We ran HISS on W_Ga near the a-HfO2/a-InGaZnO4 interface (2.8 Å into the amorphous InGaZnO4 from interface 1) (remark: one site in one model; shallow levels aren't counted; includes a wider rearrangement of the stack) and found that its only stable charge state within the gap of amorphous InGaZnO4 is 3 e.